First-principles data

| Crystal | Symmetry | Case | Theory | Result |
|---|---|---|---|---|
| yttrium aluminum nitride (YAl3N4) | Cm | Cr-for-Y substitution (CrY), chemically ordered alloy | DD-RSH-CAM | r_min(Cr–N), charge state q = +2 1.75 angstrom; distance of the Cr atom from the lattice site, charge +2 0.03 angstrom; r_min(Cr–N), charge state q = +1 1.81 angstrom; distance of the Cr atom from the lattice site, charge +1 0.02 angstrom; r_min(Cr–N), charge state q = 0 1.93 angstrom; distance of the Cr atom from the lattice site, charge 0 0.02 angstrom |
| ordered In0.125Al0.875N | Cm | Cr interstitial (Cr_i), chemically ordered alloy | r2SCAN meta-GGA | r_min(Cr–N), charge state q = +3 1.99 angstrom; r_min(Cr–N), charge state q = 0 2.16 angstrom |